DFT results

α-aluminum oxide (R-3c), Zn_Al–Ge_Al complex, charge -1, spin 1/2, about C3 symmetry, nucleus: Al with 6 O at 1.85 to 2.00 Å, 3.56 Å from the atom with the most spin, mean of 3 alike; HSE (remark: this charge is never the stable one; the isotropic part lacks core polarization); principal ²⁷Al hyperfine value (smallest in size) 2.69 MHz; principal ²⁷Al hyperfine value (middle in size) 3.13 MHz; principal ²⁷Al hyperfine value (largest in size) 5.05 MHz